Simulation summary

Compound; Symmetry; Method; Remark; ΔH_f [eV/atom]; experiment
Ga7P2N4Sb; R3m; SG4; doubtful: it includes the strain energy of another functional's geometry; -0.14; -
KCuSe; Cmcm; r²SCAN; -; -0.76; -
Ca2PbCl6; C2/m; r2SCAN+rVV10; -; -2.32; -
Mn2OsSn; F-43m; HSE; -; 0.05; -
CsKRb2Br4F4; Amm2; r2SCAN+D4; -; -2.04; -
LaPtNiZn; R3m; HSE; -; -0.72; -
TaRh; P4/mmm; r²SCAN; -; -0.49; -
Pb2O3; P21/c; r2SCAN+rVV10; -; -1.16; formation enthalpy = -491.7 kJ/mol (298 K)
AuCu7; Fm-3m; HSE; -; -0.02; -
CsRb2MgBr5; Immm; r²SCAN; -; -2.03; -
LaMgAuAg; R3m; MS-PBEl; -; -0.58; -
Mg4SnC2Sb; P-6m2; PET-OMAD-S (machine-learned potential); -; 0.32; -
RbVCl6; F-43m; MACE-MPA-0 (machine-learned potential); -; -1.38; -
Ag2HgPbSTe3; Cm; LDA; doubtful: it includes the strain energy of another functional's geometry; -0.04; -
GeSeTe; C2/m; r2SCAN+rVV10+SOC; doubtful: it includes the strain energy of another functional's geometry; -0.06; -
Cd6S5Se; C222; GGA-PBEsol; -; -0.63; -
La3In2Si; P-3m1; MACE-MPA-0 (machine-learned potential); -; -0.52; -
Tl2HSI; P4mm; PET-OMat-S (machine-learned potential); -; -0.46; -
W2IrRu; P4/mmm; PET-OMat-S (machine-learned potential); -; -0.11; -
Zr2WNi; P4/mmm; SevenNet-l3i5 (machine-learned potential); -; -0.15; -
Ga7NP6; I-4m2; HSE; -; -0.42; -
ScYN2; Pmmm; r²SCAN; -; -2.06; -
ScBi3Se4Te2; Cm; rVV10; -; -0.59; -
NiRe2O8; P-3m1; rVV10; -; -1.63; -
Sr2RuBO6; Fm-3m; SevenNet-0 (machine-learned potential); not the ground state; -1.70; -
Cs2NaAsBr6; Fm-3m; WC; -; -1.61; -
HfZr2CN2; Imm2; GGA-PBEsol; -; -1.64; -
Hg3S2Se; R3m; LAK; doubtful: it includes the strain energy of another functional's geometry; -0.04; -
Na2Li4AcScP4; C2/m; PET-OMat-S (machine-learned potential); -; -0.83; -
Na2PbI4; Cmmm; PET-OMAD-S (machine-learned potential); -; -1.12; -
GaAlPSb; Pmm2; GGA-PBEsol; -; -0.23; -
RbNaAg2Se2; P-3m1; PET-OMAD-S (machine-learned potential); -; -0.61; -